Simulation summary

Ti2Ag (space group I4/mmm), neutral Ti-on-Ag antisite, under +2% of biaxial strain in the (001) plane, 27-atom cell, Ti-rich
functional: r2SCAN
remark: doubtful: it includes the strain energy of another functional's geometry
ΔE<sub>f</sub>: 0.7 eV